Calculated properties

Within r²SCAN ΔSCF on r²SCAN+rVV10 geometries, an I atom (bonded to Zr of the surface) of intact adsorbed SiH2I2 on bare monoclinic ZrO2(-111) (coverage 0.75 per nm²) (remark: not checked against measurements; partly dissociated, with a bond stretched by over 18%; at best metastable, as a reacted form is lower) is found to have a core-level I 3d5/2 binding-energy shift (relative to I bonded to Si in gaseous SiH2I2) of -2.49 eV, an initial-state part of the I 3d5/2 shift (relative to I bonded to Si in gaseous SiH2I2) of -0.94 eV and a final-state (screening) part of the I 3d5/2 shift (relative to I bonded to Si in gaseous SiH2I2) of -1.55 eV.

Within r²SCAN, a Ga atom (bonded to 5 O; 3.94 Å from the defect) at an O vacancy holding one H (charge +1; as H on metal; the missing O was bonded to 2 In and 1 Ga; nearest metals Ga at 1.7 Å, In at 2.4 Å, In at 2.6 Å, In at 3.3 Å and In at 3.6 Å) in a-InGaZnO (In:Ga:Zn = 4:1:1) (remark: not checked against measurements; a learned potential made the glass; without the cell's charged background, about 0.2 eV higher per unit of positive charge; with the core hole its sign may differ) is found to have an initial-state Ga 1s binding-energy shift (relative to its element's mean in the defect-free film) of 0.20 eV and an initial-state Ga 1s binding-energy shift (relative to the same atom without the defect) of 0.05 eV.

Within PBEsol on r²SCAN geometries, Ni diffusion by exchange with a vacancy in Si2 Zr1 (space group Cmcm) (replacing Zr, paired with a vacancy on the Zr sublattice, axis lengths c < a < b) (remark: not checked against measurements; activation energies built on it missed their lab check) is found to have a migration barrier (along [100]) of 3.90 eV, a upper bound on the migration barrier (within the (010) plane) of 4.10 eV, a upper bound on the migration barrier (in all three dimensions) of 5.43 eV and a top of the highest hop in which the guest moves (above the lowest guest-vacancy pair) of 1.97 eV.

Substitutional La on the Zr site neighboring substitutional Ta on the Hf site (La(Zr)–Ta(Hf)) in ordered Hf0.5Zr0.5O2 (space group Pc) (polar orthorhombic phase, Hf and Zr in alternate (001) planes, charge +1, spin 1/2, about C1 symmetry, nucleus: O with 1 O at 2.07 Å, 1 Hf at 2.08 Å, 1 Zr at 2.12 Å and 1 La at 2.32 Å, with the most spin) was studied in HSE06 (remark: a lower, rearranged state exists), where its isotropic ¹⁷O hyperfine coupling a equals -60.5 MHz, its axial ¹⁷O hyperfine coupling b (A∥ = a + 2b) equals -86.6 MHz, its quadrupole coupling eQVzz/h of ¹⁷O equals -9.04 MHz, its field-gradient asymmetry η equals 0.39, its net spin on the atom (in its Voronoi cell) equals 0.527 electrons and its net s spin on the atom (in its PAW sphere) equals 0.011 electrons.

One Ar atom in glassy LaAlO3 (lowest-energy site in one cell, centered 2.12 Å from the nearest atom of the pristine glass, shortest contact Ar–O 2.85 Å) was studied in rev-vdW-DF2 on r²SCAN+rVV10 geometries (remark: not checked against measurements; a learned potential made the glass; bonds of the glass change; counted from a lower form of the glass; a structure isn't fully relaxed), where its solution energy (from the free gas, negative if bound) equals 0.66 eV.

Within r²SCAN+rVV10 with PBEsol's Born charges and ε∞, (Al, Nb) co-doped BaZrO3 perovskite (1 Al and 1 Nb on Zr sites per 8 f.u.) (lowest arrangement found, stress-free, space group Pm-3m, pseudocubic axes a ≤ b ≤ c, single domain at 0 K and fixed strain) (remark: this method missed its lab check) is found to have a mean static permittivity of 66.5, a static permittivity along a of 66.5, a static permittivity along b of 66.5 and a static permittivity along c of 66.5.

atomic fluorine incorporated interstitially just below the Si-terminated (111) facet of NiSi2 (adsorbate density 9.8 F nm⁻² (5/cell), lowest-energy subsurface position of the weakest-bound atom for depths down to 2.58 Å, remaining adsorbates on the surface) was studied in RPBE on rescaled rev-vdW-DF2 geometries (remark: the same calculation in rev-vdW-DF2 missed its lab check on pure metals; reference state: metastable, as a structure with another adatom moved lies lower), where its energy relative to F on the surface equals 2.29 eV.

The reaction Si-O + H2 → Si-H + H-O of one molecule with one Si-O bond in SiOₓ (amorphous, x = 1.75, cell formula Si40O70) (one bond chosen as representative, 1.62 Å long, coordination 4 O at the attacked Si and 2 Si at the leaving O, angle at that O 125°) was studied in PBE0-D3(BJ) on r²SCAN+rVV10 geometries (remark: barely checked against measurements; the glass is a bond-switching model; probably about 0.2 eV too low, to judge by coupled cluster on molecules), where its transition-state energy (relative to the free gas and the empty glass) equals 2.56 eV and its activation barrier (from the molecule's lowest state beside the bond) equals 2.20 eV.

Within r²SCAN+rVV10, cation-codoped polar orthorhombic HfO2 containing Sr (6.25% of cation sites) and Nb (12.5% of cation sites) (stress-free cell, one SQS of composition Hf26Nb4Sr2O64, uniform +P to -P reversal, polar ↔ spacer layers) (remark: this method missed its lab check; real films switch at far lower fields) is found to have an intrinsic coercive field from the path's steepest slope (forward) of 10.0 MV/cm and an intrinsic coercive field from the path's steepest slope (backward) of 8.6 MV/cm.

Intact adsorbed MeOH on bare bixbyite In2O3(111) (coverage 0.56 per nm²) was studied in r²SCAN on r²SCAN+rVV10 geometries, where its shift of the vacuum level by the adsorbate (relative to the adsorbate-free surface) equals -0.32 eV.

Within transition-state theory on rev-vdW-DF2//r²SCAN+rVV10, the reaction H2O(g) → OH* + H* (dissociative adsorption; OH goes to the In atom and H to the As atom) at two bonded surface atoms (bare In and bare As) on clean InAs(110) (1.57 nm² cell) (remark: r2SCAN+rVV10 missed its lab check on barriers) is found to have a log10 of the rate of crossing the barrier in s⁻¹ (from the gas at 1 Torr, per free site, 400 °C) of -2.3, a log10 of the rate of crossing the barrier in s⁻¹ (from the gas at 1 Torr, per free site, 550 °C) of -1.3, a log10 of the rate of crossing the barrier in s⁻¹ (from the gas at 1 Torr, per free site, 700 °C) of -0.6, a log10 of the rate constant of crossing the barrier in s⁻¹ (from the adsorbed state, 400 °C) of 3.0, a log10 of the rate constant of crossing the barrier in s⁻¹ (from the adsorbed state, 550 °C) of 4.8 and a log10 of the rate constant of crossing the barrier in s⁻¹ (from the adsorbed state, 700 °C) of 6.1.

A C atom (in C6H16N2Zr; bonded to 2 H, N and C; one of 2 alike) of the adsorbed product of the step O-H* + O-Zr(NEtMe)3* → (O)2Zr(NEtMe)2* + HNEtMe (earlier: Zr(NEtMe)4 binds at O-H and loses NEtMe as HNEtMe) on amorphous SiO2 with a surface OH density of 4.1 nm⁻² (adsorbed at an areal density of 0.69/nm²) was studied in r²SCAN ΔSCF on r²SCAN+rVV10 geometries (remark: its lab check passed, but had no case like this; one small patch, and a learned potential made the glass; the surface is metastable, as it has a lower form; the product may have lower forms), where its core-level C 1s binding energy (from the vacuum level of the adsorbate-free surface, calibrated to one measured line) equals 291.00 eV.